DFT results

Al2MoTi3 [Cmmm]
functional: r²SCAN+SOC
theoretical VBM–CBM gap: 0.00 eV

Ge4Se3Te [Pm], -1.6% uniaxial deformation along [010]
functional: HSE06
theoretical VBM–CBM gap: 1.01 eV

In3BP3As [Amm2]
functional: GFN1-xTB (tight binding)
minimum optical phonon frequency ω_min at the Γ point (imaginary modes negative): -56.94 cm^-1

PuSe [Pm-3m]
functional: SevenNet-0 (machine-learned potential)
remark: without LO-TO splitting
highest optical phonon frequency at Γ: 89 cm^-1

HgMgSeTe [Pmm2]
functional: PBEsol
incompressibility: 43 GPa

AlCr4Mo [F-43m]
functional: PBEsol
N(E) within ~0.2 eV of E_F: 0.623 states/eV per atom
G_H: 105.8 GPa
modulus of elasticity (Hill average): 276.9 GPa
C11: 369.3 GPa
C12: 178.1 GPa
C44: 113.1 GPa

Zr3C [P6_322]
functional: r2SCAN
C44: 52.67 GPa
isotropic Poisson ratio (VRH): 0.298
longitudinal sound velocity v_l (polycrystalline): 5.786 km s⁻¹
polycrystalline shear wave velocity: 3.104 km s⁻¹
θ_D from the mean sound velocity: 385.8 K

Zn4CdSeTe4 [Imm2]
functional: PBEsol
remark: without LO-TO splitting
highest optical phonon frequency at Γ: 214 cm^-1

Ru2CuAl6 [C2/c], -1.5% uniaxial strain along [010]
functional: r2SCAN
a-axis length: 7.200 Å
lattice parameter b: 12.17 Å
c-axis lattice parameter: 7.148 Å
volumetric mass density: 4.816 g cm⁻³
mean nearest-neighbor separation: 2.504 Å
shortest Ru–neighbor distance in the first coordination shell: 2.494 Å

diindium trisulfide [Cc], -1.5% uniaxial deformation along [010]
functional: CAM-B3LYP
theoretical smallest direct gap: 5.390 eV
lab value: unstrained In2S3 (β, tetragonal, spinel type, I41/amd): smallest direct gap = 2.03 eV

Y4As3P [Pm-3m], using the Pu4As3P cell parameters
functional: PBEsol
mean nearest-neighbor separation: 2.859 Å
mean bond length between the Y site and its 6 nearest neighbours: 2.859 Å

C18H10Cl2O2S2 [P-1], at 2 GPa
functional: HSE06+D3
distance from O to its farthest first-shell neighbor: 1.224 Å
(V − V_0)/V_0: -11.58 %